Simulation summary

When Nb2TiWO8 (Pm) is calculated with DFT (PBE), the N(E) within ~0.4 eV of E_F is 0.471 states/eV per atom.